Calculated properties

Ga2InAlO6 (space group P3_1) | vdW-DF2 (remark: doubtful: it includes the strain energy of another functional's geometry) | energy of mixing from InGaO3 and AlGaO3 in the P61 structure 23.45 meV/atom